Computed values

formula  space group  method  result
monoclinic ordered Cs0.5Rb0.5TlBr2  P2/m  r2SCAN+rVV10 shifted to the HSE06 gap  refractive index n at 589 nm for polarisation normal to (100) 1.90; b-axis refractive index at 589 nm 1.92; refractive index for 589 nm light polarised parallel to the c-axis 1.92
rhombohedral Rb2KAu3Bi2  R-3m  r2SCAN+rVV10 shifted to the HSE06 gap  n_o(589 nm) 4.71; refractive index for 589 nm light polarised parallel to the c-axis 4.90
triclinic C30H26N12S2  P-1  r2SCAN+rVV10 shifted to the HSE06 gap  principal refractive index at 589 nm (axis inclined 30° to c) 1.55; refractive index at 589 nm in a direction 29° from the b axis 2.03; refractive index at 589 nm in a direction 58° from the a axis 2.28
Na2PbHfTe4  P2/m  r2SCAN+rVV10 shifted to the HSE06 gap  principal refractive index at 589 nm (axis nearly normal to the ab plane) 3.21; b-axis refractive index at 589 nm 4.06; refractive index at 589 nm in a direction 4° from the a axis 5.54
tetragonal Ra2AgScO4  P4/mmm  r2SCAN shifted to the HSE06 gap  n_o(589 nm) 2.14; refractive index for 589 nm light polarised parallel to the c-axis 2.25
trigonal ordered RbYTe1.5S0.5  P3m1  r2SCAN+rVV10 shifted to the HSE06 gap  n_o(589 nm) 2.75; refractive index for 589 nm light polarised parallel to the c-axis 2.51
rhombohedral Li3PuSe3  R-3  r2SCAN shifted to the HSE06 gap  n_o(589 nm) 2.27; refractive index for 589 nm light polarised parallel to the c-axis 2.24
monoclinic BaEr4Si5O17  P21/m  r2SCAN shifted to the HSE06 gap  b-axis refractive index at 589 nm 1.71; refractive index for 589 nm light polarised parallel to the c-axis 1.73; refractive index n at 589 nm for polarisation normal to (100) 1.74
tetragonal CsRb2PdF5  P4/mbm  r2SCAN shifted to the HSE06 gap  n_o(589 nm) 1.55; refractive index for 589 nm light polarised parallel to the c-axis 1.57
orthorhombic Ga5As3S3  Pmm2  r2SCAN shifted to the HSE06 gap  RI at 589 nm (along a) 3.10; b-axis refractive index at 589 nm 3.08; refractive index for 589 nm light polarised parallel to the c-axis 3.11
tetragonal TiVMoO6  P42nm  r2SCAN+U shifted to the HSE06 gap  n_o(589 nm) 2.84; refractive index for 589 nm light polarised parallel to the c-axis 2.87
hexagonal BaCdOS  P63mc  r2SCAN shifted to the HSE06 gap  n_o(589 nm) 2.25; refractive index for 589 nm light polarised parallel to the c-axis 2.09
orthorhombic CsNpOsO6  Imma  r2SCAN shifted to the HSE06 gap  RI at 589 nm (along a) 4.06; b-axis refractive index at 589 nm 2.85; refractive index for 589 nm light polarised parallel to the c-axis 2.99
AcAlIrO6  P312  r2SCAN shifted to the HSE06 gap  n_o(589 nm) 2.92; refractive index for 589 nm light polarised parallel to the c-axis 2.64
rhombohedral Rb2CoPu3O12  R-3m  r2SCAN shifted to the HSE06 gap  n_o(589 nm) 2.47; refractive index for 589 nm light polarised parallel to the c-axis 2.50
hexagonal Sm2OSeF2  P63/m  r2SCAN shifted to the HSE06 gap  n_o(589 nm) 2.15; refractive index for 589 nm light polarised parallel to the c-axis 2.28